DFT results

PBEsol run on KH2N(100) (P42/ncm), 9.9-Å-thick slab finished: E_surf = 0.11 J/m²
LDA run on In2GaP2As(010) (Imm2), 6.1-Å-thick slab (remark: doubtful: it includes the strain energy of another functional's geometry) finished: E_surf = 0.86 J/m²